First-principles data

a free pair of neutral manganese and arsenic atoms (head-on approach along the lowest potential curve found, at the stated c.m. energy) was studied in scalar-relativistic ωB97M-V (remark: not checked against measurements), where its distance of closest approach (at 1000 eV) equals 0.544 Å and its distance of closest approach (at 3000 eV) equals 0.3841 Å.